K2SrSiO4 (I-42m) by MACE-MPA-0 (machine-learned potential) (remark: without LO-TO splitting) -> ω_max(Γ) 810 1/cm
calcium rhodium cobalt phosphide CaRhCoP2 (I-4m2) by MACE-MPA-0 (machine-learned potential) (remark: without LO-TO splitting) -> ω_max(Γ) 339 1/cm